Task: estimate the RPBE result for an O vacancy near the o-Hf$_{0.5}$Zr$_{0.5}$O$_{2}$(100)/a-SiO$_{2}$ interface (1.8 Å into the amorphous SiO2 from interface 1, total charge 0, reaction: Si-Si + a free H atom → Si• + H-Si, or a bridge of H) (remark: one path at one site in one model; an end point may not be fully relaxed; may include a change elsewhere in the stack; not checked against measurements).
Answer: energy of the initial state relative to the neutral site alone and a free H atom 0.20 eV